Computed values

According to r2SCAN meta-GGA, hexagonal InYLa (P6$_{3}$/mmc) has a local magnetic moment on La of 0.37 Bohr magnetons, a local magnetic moment on Y of 0.20 Bohr magnetons and a local magnetic moment on In of -0.07 Bohr magnetons.
At the r2SCAN+rVV10 level, tetragonal NbCs$_{2}$IBr$_{5}$ (I4mm) shows a local magnetic moment on Nb of 0.70 Bohr magnetons.
According to r2SCAN+rVV10, tetragonal RhK$_{2}$Br$_{2}$Cl$_{4}$ (I4/mmm) has a local magnetic moment on Rh of 0.50 Bohr magnetons, a local magnetic moment on Br of 0.09 Bohr magnetons and a local magnetic moment on Cl of 0.03 Bohr magnetons.
According to r2SCAN meta-GGA, GdWB4 (Pbam) has a local magnetic moment on Gd of 6.96 Bohr magnetons.
According to r2SCAN+U+rVV10, monoclinic VTl$_{2}$I$_{4}$Cl$_{2}$ (C2/m) has a local magnetic moment on V of 1.05 Bohr magnetons and a local magnetic moment on Cl of -0.06 Bohr magnetons.
According to r2SCAN meta-GGA, HfNi4Rh (F-43m) has a local magnetic moment on Hf of -0.13 Bohr magnetons, a local magnetic moment on Ni of 0.47 Bohr magnetons and a local magnetic moment on Rh of 0.45 Bohr magnetons.
At the r2SCAN meta-GGA level, orthorhombic CuMnSb$_{2}$ (Amm2) shows a local magnetic moment on Mn of 3.79 Bohr magnetons.
At the r2SCAN meta-GGA level, orthorhombic PuClF$_{2}$ (Cmcm) shows a local magnetic moment on Pu of 4.50 Bohr magnetons.
According to r2SCAN+U, rhombohedral TcNiBa$_{2}$O$_{6}$ (R$\bar{3}$m) has a local magnetic moment on Ni of 1.68 Bohr magnetons.
At the r2SCAN meta-GGA level, monoclinic TlEuC$_{2}$O$_{6}$ (C2/c) shows a local magnetic moment on Eu of 6.03 Bohr magnetons.
At the r2SCAN+U level, triclinic LiFeVP$_{4}$O$_{14}$ (P1) shows a local magnetic moment on Fe of 4.07 Bohr magnetons and a local magnetic moment on V of 0.82 Bohr magnetons.
At the r2SCAN meta-GGA level, La2CuZnO6 (R-3) shows a local magnetic moment on Cu of 0.58 Bohr magnetons and a local magnetic moment on O of 0.07 Bohr magnetons.
At the r2SCAN+rVV10 level, C14H18CuMo4N10O13 (P-1) shows a local magnetic moment on Cu of 0.69 Bohr magnetons.
At the r2SCAN+U level, RbAlCrF6 (Imma) shows a local magnetic moment on Cr of 3.14 Bohr magnetons.
At the r2SCAN meta-GGA level, rhombohedral NpZn$_{3}$Cs$_{2}$F$_{12}$ (R$\bar{3}$m) shows a local magnetic moment on Np of 2.58 Bohr magnetons.
According to r2SCAN meta-GGA, tetragonal GaFe$_{2}$CrC (P4/mmm) has a local magnetic moment on Cr of 0.64 Bohr magnetons and a local magnetic moment on C of -0.04 Bohr magnetons.
According to r2SCAN meta-GGA, orthorhombic Ni$_{10}$ZrLa (Pmmm) has a local magnetic moment on La of -0.07 Bohr magnetons and a local magnetic moment on Zr of -0.11 Bohr magnetons.
According to r2SCAN meta-GGA, orthorhombic Pt$_{2}$Pd$_{2}$RhFe (Pmc2$_{1}$) has a local magnetic moment on Fe of 3.52 Bohr magnetons and a local magnetic moment on Rh of 0.57 Bohr magnetons.
According to r2SCAN meta-GGA, A15 niobium-germanium (Pm$\bar{3}$n) has a local magnetic moment on Nb of 0.09 Bohr magnetons.
According to r2SCAN meta-GGA, orthorhombic Am$_{2}$LiCsO$_{4}$ (Cmcm) has a local magnetic moment on Am of 5.38 Bohr magnetons.
According to r2SCAN meta-GGA, monoclinic FeMn$_{4}$C$_{2}$ (C2) has a local magnetic moment on Fe of 2.41 Bohr magnetons.
According to r2SCAN+rVV10, monoclinic Eu$_{2}$(C$_{4}$O$_{4}$)$_{2}$(C$_{2}$O$_{4}$)·4H$_{2}$O (P2$_{1}$/c) has a local magnetic moment on Eu of 6.10 Bohr magnetons.
At the r2SCAN+U level, NiP2O7 (P-1) shows a local magnetic moment on Ni of 1.85 Bohr magnetons.
According to r2SCAN meta-GGA, orthorhombic Ga$_{6}$V$_{6}$Zr (Immm) has a local magnetic moment on Zr of -0.06 Bohr magnetons.
At the r2SCAN+rVV10 level, monoclinic K$_{4}$O$_{2}$Br$_{3}$ (C2/c) shows a local magnetic moment on O of 0.32 Bohr magnetons.
At the r2SCAN meta-GGA level, trigonal RuInBiO$_{6}$ (P$\bar{3}$1c) shows a local magnetic moment on Bi of -0.04 Bohr magnetons, a local magnetic moment on Ru of 1.32 Bohr magnetons and a local magnetic moment on O of 0.05 Bohr magnetons.
At the r2SCAN+U level, monoclinic Mo$_{3}$Cu$_{2}$YbO$_{12}$ (P2$_{1}$/m) shows a local magnetic moment on Yb of 0.75 Bohr magnetons and a local magnetic moment on Cu of 0.48 Bohr magnetons.
At the r2SCAN+rVV10 level, CuNiMnTe3 (P21/m) shows a local magnetic moment on Ni of -0.67 Bohr magnetons and a local magnetic moment on Mn of 3.83 Bohr magnetons.
According to r2SCAN+U, rhombohedral PuFeLi$_{2}$O$_{6}$ (R3) has a local magnetic moment on Fe of 3.92 Bohr magnetons and a local magnetic moment on Pu of 1.44 Bohr magnetons.
According to r2SCAN meta-GGA, monoclinic Rh$_{6}$Mo$_{3}$V (P2$_{1}$/m) has a local magnetic moment on V of 0.89 Bohr magnetons.
According to r2SCAN+U, rhombohedral Pu$_{3}$ThCs$_{2}$O$_{12}$ (R$\bar{3}$) has a local magnetic moment on Pu of 1.93 Bohr magnetons.
At the r2SCAN+U level, cubic PtFeBa$_{2}$O$_{6}$ (Fm$\bar{3}$m) shows a local magnetic moment on Fe of 3.93 Bohr magnetons, a local magnetic moment on Pt of 0.42 Bohr magnetons and a local magnetic moment on O of 0.20 Bohr magnetons.